DFT results

[r2SCAN meta-GGA] TiZrMgO5 (Cmc21), substitutional nitrogen on the oxygen site (NO) (site 5 of 5), 10% N doping: total spin magnetic moment of the cell = 1 Bohr magnetons, largest local spin magnetic moment μ_spin = 0.673 Bohr magnetons
[vdW-DF3-opt2] Y2VAsO8 (I-4): θD from the mean sound velocity = 530.1 K
[r2SCAN meta-GGA] CoMgLi2F6 (R3), substitutional sodium on the lithium site (NaLi) (6-fold site), 1-in-8 replacement: total spin magnetic moment of the cell = 12 Bohr magnetons, largest local spin magnetic moment μ_spin = 2.695 Bohr magnetons
[PET-MAD-S 1.6 (machine-learned potential)] Al6Ba5 (P-6m2), neutral aluminum on the barium site (AlBa) (14-fold site), 33-atom host supercell, Al-rich regime: energy of formation = 1.03 eV